Q: What does PET-OMat-S (machine-learned potential) give for Ta3Os [Pm-3n]?
A: The average volume per atom is 17.3 Å3/atom.